Simulation summary

Q: What does DFT (PBEsol) give for CrRh$_{8}$ (100) [I4/mmm] (8.0 Å film)?
A: The electron work function is 4.56 eV.

Task: estimate the PET-MAD-S 1.6 (machine-learned potential) result for a neutral Te vacancy (site 1 of 2) in Y8ZnP3Te4 [R-3m] (32-atom cell, from the pure elements).
Answer: formation energy 4.15 eV

Q: What does PET-OMat-S (machine-learned potential) give for Mg$_{2}$NiSi [P6$_{3}$/mmc]?
A: The atomic volume is 15.9 A^3/atom.

Q: What does DFT-LDA give for a (100) film of PdAuSn6Sb2 (about 12 Å thick (on the ordered crystal's own axes), with Bi for the outermost Sn)?
A: The mean density of states in a window of roughly ±0.2 eV centred on E$_{F}$ is 0.504 states/eV per atom.

Q: What does SG4 give for Au$_{Pd}$ in Ti$_{2}$IrPdCu$_{2}$Al$_{2}$ [P$\bar{4}$m2] (1 in 4) (remark: doubtful: it includes the strain energy of another functional's geometry)?
A: The substitution energy E$_{sub}$ is 0.51 eV.

Task: estimate the MS-PBEl result for Sb$_{Sn}$ in Ti$_{2}$Sn [Cmcm] (1 in 12) (remark: doubtful: it includes the strain energy of another functional's geometry).
Answer: substitution energy E$_{sub}$ -0.30 eV

Q: What does HSE06 hybrid DFT give for Al$_{Ru}^{0}$ in RuCoCu$_{2}$Al$_{6}$ [P3m1] (40-atom cell)?
A: The mean density of states in a window of roughly ±0.4 eV centred on E$_{F}$ is 0.203 states/eV per atom.

As measured, HgS (P3221) has a band gap of 2.03 eV (α, direct).
Task: estimate the HSE06 hybrid DFT result for cinnabar (HgS) [P3221].
Answer: theoretical largest energy gap near the Fermi level 2.255 eV and theoretical E$_{gap}$ (HOMO-LUMO) 2.255 eV